First-principles data

Within rev-vdW-DF2 with HSE06 band edges, boron in an interstitial position (Bᵢ) in zircon-type ZrSiO₄ (with the pure elements as reservoirs) (remark: a lower state may be missing; an unsure finite-size correction; not checked against measurements) is found to have a formation energy with Fermi level in mid gap of 1.56 eV and a most stable charge with Fermi level in mid gap of 3 e.
the reactant complex of the gas-phase ligand exchange MoH2Cl3 + AlH3 → MoH3Cl2 + AlH2Cl (doublet) was studied in r²SCAN-D4//ωB97X-D3(BJ) (remark: not checked against measurements), where its enthalpy at 298 K relative to the separated reactants equals -100.9 kJ/mol.
Within r²SCAN with semicore states, an O atom (bonded to 2 In and 2 Ga at 1.91 to 2.33 Å) in a-InGaO (In:Ga = 2:1) (defect-free, quenched sample 8) (remark: such values missed their lab check; a learned potential made the glass) is found to have a quadrupole coupling C_Q of ¹⁷O of 1.56 MHz.
The V_Nb–O complex in Nb₂N [P3̄1m, No. 162] (O next to 5 Nb and 2 N, including the vacancy's formation, O taken from O2 gas, removed Nb referred to the pure element) was studied in RPBE on rescaled r²SCAN geometries (remark: not checked against measurements), where its solution energy (without zero-point energy) equals -0.44 eV and its solution energy (with zero-point energy from r2SCAN) equals -0.40 eV.